{"compound": "ZrRh2Au", "space_group": "P4/mmm", "system": "fixed ZrRh2Cu cell", "method": "HSE12s", "density of states N(E) averaged over approximately EF ± 0.2 eV [states/eV per atom]": 0.625, "mean Fermi velocity ⟨vF⟩ [10⁵ m/s]": 4.159}